amorphous InGaZnO₄ with a low mass density of 4.75 g cm⁻³, O atom (bonded to 2 In and 1 Zn at 1.84 to 2.05 Å), defect-free quenched configuration #1 / r2SCAN with semicore states (remark: such values missed their lab check; a learned potential made the glass) / quadrupole coupling C_Q of ¹⁷O: 4.08 MHz